Calculated properties

Within r2SCAN molecular dynamics, the recoil ejection of Al from the surface of bare Al(111) (kick along the outward normal to the Al atom, which has 9 Al-Al bonds to the surface and is outermost, 0.83 nm² cell at 0 K) (remark: not checked against measurements) is found to have a residual outward E_k of escaped Al (est., E_recoil = 4.55 eV) of 0.15 eV and a residual outward E_k of escaped Al (est., E_recoil = 6.174 eV) of 1.84 eV.